DFT results

We ran r²SCAN on the boron impurity in a cavity of the amorphous Ti0.50(Si,Ge)0.50 overlayer at its contact with the Si0.5Ge0.5 substrate (site 3, neighbouring 1 Ti, 2 Ge and 1 Si, sample 4) and found that its volume added by the dopant is 10.1 Å³, its energy left once the dopant is taken out is 0.00081 eV and its volume change left once the dopant is taken out, in size is 0.097 Å³. We ran r²SCAN on a substitutional selenium impurity at the a-Ti0.50(Si,Ge)0.50-on-Si0.5Ge0.5 contact (sample 2, atomic plane 5, Si site 1, first shell of 2 Ge and 2 Si) and found that its volume added by the dopant is 8.12 Å³, its energy left once the dopant is taken out is 0.00071 eV and its volume change left once the dopant is taken out, in size is 0.15 Å³. When an amorphous Ti0.33Si0.67 contact on Si (sample 3) with Sn at void site 2 of the film, next to 2 Ti and 6 Si atoms is calculated with r²SCAN, the volume added by the dopant is 15.9 Å³, the energy left once the dopant is taken out is 0.0033 eV and the volume change left once the dopant is taken out, in size is 0.11 Å³. We ran r²SCAN on In for Si in plane 1 (site 1, with 1 Ti, 1 Ge and 3 Si as neighbours) at a contact of amorphous Ti0.50(Si,Ge)0.50 on Si0.5Ge0.5, sample 17 and found that its volume added by the dopant is 8.64 Å³, its energy left once the dopant is taken out is 0.00039 eV and its volume change left once the dopant is taken out, in size is 0.16 Å³. When the phosphorus dopant replacing silicon at site 1 of atomic plane 4 (coordinated by 4 Si) at the interface between silicon and amorphous Co0.50Si0.50, sample 3 is calculated with r²SCAN, the volume added by the dopant is -1.71 Å³, the energy left once the dopant is taken out is -0.022 eV and the volume change left once the dopant is taken out, in size is 0.45 Å³. We ran r²SCAN on substitutional S on Si site 2, coordinated by 5 Ti and 1 Si, on the film side of the interface between Si and amorphous Ti0.50Si0.50 (wide sample 8) and found that its volume added by the dopant is 2.03 Å³, its energy left once the dopant is taken out is 0.00060 eV and its volume change left once the dopant is taken out, in size is 0.051 Å³. We ran r²SCAN on the antimony dopant replacing silicon at site 3 of atomic plane 3 (coordinated by 4 Si) at the interface between silicon and amorphous Ti0.50Si0.50, sample 1 and found that its volume added by the dopant is 8.84 Å³, its energy left once the dopant is taken out is 0.00039 eV and its volume change left once the dopant is taken out, in size is 0.076 Å³. We ran r²SCAN on S for Ge in the film (site 3, with 4 Ti and 3 Si as neighbours) at a contact of amorphous Ti0.50(Si,Ge)0.50 on Si0.5Ge0.5, wide sample 3 and found that its volume added by the dopant is 5.28 Å³, its energy left once the dopant is taken out is 0.24 eV and its volume change left once the dopant is taken out, in size is 1.1 Å³. We ran r²SCAN on the boron dopant replacing silicon at site 1 of atomic plane 5 (coordinated by 4 Si) at the interface between silicon and amorphous Ti0.50Si0.50, sample 3 and found that its volume added by the dopant is -11.2 Å³, its energy left once the dopant is taken out is 0.0014 eV and its volume change left once the dopant is taken out, in size is 0.22 Å³. When Al for Ge in plane 1 (site 4, with 3 Ti, 2 Ge and 1 Si as neighbours) at a contact of amorphous Ti0.50(Si,Ge)0.50 on Si0.5Ge0.5, sample 9 is calculated with r²SCAN, the volume added by the dopant is -1.19 Å³, the energy left once the dopant is taken out is 0.0022 eV and the volume change left once the dopant is taken out, in size is 0.19 Å³. We ran r²SCAN on P_Si at the a-Ti0.50Si0.50/Si contact (sample 7, plane 2, site 1, neighbours: 1 Ti, 4 Si) and found that its volume added by the dopant is -2.27 Å³, its energy left once the dopant is taken out is 0.00032 eV and its volume change left once the dopant is taken out, in size is 0.11 Å³. We ran r²SCAN on Ga_Ge at the a-Ti0.50(Si,Ge)0.50/Si0.5Ge0.5 contact (plane 5, site 5, 3 Ge + 1 Si neighbours, wide sample 3) and found that its volume added by the dopant is -0.792 Å³, its energy left once the dopant is taken out is 0.00020 eV and its volume change left once the dopant is taken out, in size is 0.28 Å³. When the gallium dopant replacing silicon at site 1 of atomic plane 5 (coordinated by 4 Si) at the interface between silicon and amorphous Ti0.50Si0.50, sample 1 is calculated with r²SCAN, the volume added by the dopant is 0.238 Å³, the energy left once the dopant is taken out is 0.00033 eV and the volume change left once the dopant is taken out, in size is 0.044 Å³. When the Sb-doped a-Ti0.50(Si,Ge)0.50 contact on Si0.5Ge0.5 (wide sample 9, dopant on Ge site 7 in layer 2, coordination 1 Ti + 2 Ge + 1 Si) is calculated with r²SCAN, the volume added by the dopant is 8.18 Å³, the energy left once the dopant is taken out is 0.00076 eV and the volume change left once the dopant is taken out, in size is 0.23 Å³. We ran r²SCAN on the aluminum dopant replacing silicon at site 1 of atomic plane 2 (coordinated by 4 Si) at the interface between silicon and amorphous Ti0.50Si0.50, sample 14 and found that its volume added by the dopant is -2.62 Å³, its energy left once the dopant is taken out is 0.00011 eV and its volume change left once the dopant is taken out, in size is 0.10 Å³. We ran r²SCAN on the arsenic dopant replacing silicon at site 1 of atomic plane 2 (coordinated by 4 Si) at the interface between silicon and amorphous Ti0.50Si0.50, sample 17 and found that its volume added by the dopant is 3.24 Å³, its energy left once the dopant is taken out is 0.00028 eV and its volume change left once the dopant is taken out, in size is 0.18 Å³.